Computed values

According to PBE, monoclinic La₂YScO₆ in Pm has a lattice constant a of 6.348 Å, a lattice constant b of 4.040 Å, a density of 4.993 g/cm³, a mean distance to the nearest neighbour of 2.155 Å and a β of the conventional cell of 105.6 °.